Calculated properties

Compound, Symmetry, Functional, Result
Zn2GaAsO6, C2/c, r²SCAN, mean Bader charge (Zn) 1.36 e; mean Bader charge (Ga) 2.00 e; mean Bader charge (As) 2.86 e; mean Bader charge (O) -1.26 e
ZnAg3K3F8, #166, r²SCAN, mean Bader charge (K) 0.88 e; mean Bader charge (Ag) 0.75 e; mean Bader charge (Zn) 1.49 e; mean Bader charge (F) -0.80 e
GaAg2, #36, r²SCAN, mean Bader charge (Ag) -0.12 e; mean Bader charge (Ga) 0.25 e
PMN, #8, r²SCAN, mean Bader charge (Pb) 1.40 e; mean Bader charge (Mg) 1.76 e; mean Bader charge (Nb) 2.84 e; mean Bader charge (O) -1.29 e
WCrBiO6, #102, r²SCAN+U, mean Bader charge (Bi) 2.07 e; mean Bader charge (Cr) 1.93 e; mean Bader charge (W) 3.16 e; mean Bader charge (O) -1.19 e
Li2BaCu2P2, R-3m, r²SCAN, mean Bader charge (Li) 0.86 e; mean Bader charge (Ba) 1.28 e; mean Bader charge (Cu) -0.06 e; mean Bader charge (P) -1.44 e
Ga2Au3Ca2, #12, r²SCAN, mean Bader charge (Ca) 1.40 e; mean Bader charge (Au) -0.94 e; mean Bader charge (Ga) 0.01 e
Pt7La3B2, #166, r²SCAN, mean Bader charge (La) 1.55 e; mean Bader charge (Pt) -0.74 e; mean Bader charge (B) 0.27 e
Co2V2Y, #139, r²SCAN, mean Bader charge (Y) 1.63 e; mean Bader charge (V) 0.69 e; mean Bader charge (Co) -1.51 e
C8H16F4O2Te, #2, r²SCAN+rVV10, mean Bader charge (C) 0.22 e; mean Bader charge (H) 0.04 e; mean Bader charge (O) -1.10 e; mean Bader charge (Te) 2.73 e; mean Bader charge (F) -0.72 e
Ga2Zn2MgCa, #164, r²SCAN, mean Bader charge (Ca) 1.37 e; mean Bader charge (Mg) 1.58 e; mean Bader charge (Zn) -0.61 e; mean Bader charge (Ga) -0.86 e
SbP4O12, P-1, r²SCAN, mean Bader charge (Sb) 2.77 e; mean Bader charge (P) 3.86 e; mean Bader charge (O) -1.52 e
CuTa5, #12, r²SCAN, mean Bader charge (Ta) 0.17 e; mean Bader charge (Cu) -0.85 e
Sr2ZnGe2OS6, P-421m, r²SCAN, mean Bader charge (Sr) 1.59 e; mean Bader charge (Zn) 0.99 e; mean Bader charge (Ge) 1.66 e; mean Bader charge (O) -1.33 e; mean Bader charge (S) -1.03 e
LAO, #140, r²SCAN, mean Bader charge (La) 2.15 e; mean Bader charge (Al) 2.59 e; mean Bader charge (O) -1.58 e
Mo2NbFeSe8, #25, r²SCAN+rVV10, mean Bader charge (Fe) 0.68 e; mean Bader charge (Nb) 1.57 e; mean Bader charge (Mo) 1.07 e; mean Bader charge (Se) -0.55 e